Calculated properties

compound & symmetry & case & theory & result \\
\hline
NbWS$_3$Te & Pm & neutral vacant Nb site (VNb), calculated in a cell of 36 atoms & r²SCAN+D3(BJ) & density of states within about 0.4 eV of the Fermi level 0.433 states/eV per atom \\
Ag3Zn2F8 & C2/m & (110) surface, 11.1 Å film & r²SCAN & electron affinity 7.20 eV \\
Rb$_2$Ag$_2$HfS$_4$ & C222 & - & r²SCAN & lattice constant a 6.088 Å; lattice constant b 13.51 Å; lattice constant c 6.063 Å \\
ThCu2P2 & P-3m1 & (11-20) surface, 4.0 Å film & HSE06 & ionization potential 3.68 eV \\
In2Ga6AsPBi6 & Imm2 & - & PET-OMat-S (machine-learned potential) & volume 32.2 Å³ per atom \\
Mn$_6$GeSi & Pm-3 & - & SevenNet-0 (machine-learned potential) & volume 11.3 Å³ per atom \\
(100) Sb$_4$SeTe$_5$ surface & Imm2 & 8.7 Å thick layer & SG4 & density of states within about 0.2 eV of the Fermi level 0.375 states/eV per atom \\
Sr$_3$Ag$_3$Zn$_8$ & C2/m & Al-for-Zn substitution (AlZn) (5-fold site), 1 of 16 replaced & SevenNet-0 (machine-learned potential) & substitution energy -0.12 eV \\
KRbAg2O4 & Amm2 & - & PBEsol & volume 20.0 Å³ per atom \\
Sr5CaZn4 & P4/mmm & - & PET-OMAD-S (machine-learned potential) & volume 31.4 Å³ per atom \\
Pd$_8$Bi$_3$P & Cm & - & HSE06 & volume 17.8 Å³ per atom \\
Hf$_3$GaC & Cmcm & neutral Hf self-interstitial (Hf$_{\mathrm{i}}$), calculated in a cell of 30 atoms & HSE06 & density of states within about 0.4 eV of the Fermi level 0.391 states/eV per atom \\
Zr3Ta2Ti3Si8 & Pm & neutral Ti vacancy (site 2 of 3), 32-atom cell & r²SCAN+SOC & density of states within about 0.4 eV of the Fermi level 0.404 states/eV per atom \\
Ti$_2$TaNbC$_3$ & R3m & - & r²SCAN & density of states within about 0.2 eV of the Fermi level 0.527 states/eV per atom \\
CaSnO3 & R-3 & Pt substituting for Ca, 1 in 6 & PBEsol & substitution energy 8.23 eV \\
Ca$_2$Ag$_4$Al$_5$ & Fmmm & neutral Ca self-interstitial (Ca$_{\mathrm{i}}$), calculated in a cell of 33 atoms & r²SCAN & largest shift of a host atom 0.814 Å \\